Calculated properties

At the r2SCAN meta-GGA level, cubic BaTiO3 (Pm-3m) shows an energy relative to the Amm2 structure of 8.32 meV/atom.
According to HSE06 hybrid DFT, ordered SnS₀.₅Te₀.₅ (R-3m) (remark: doubtful: it includes the strain energy of another functional's geometry) has an energy relative to the Amm2 structure of -25.20 meV/atom.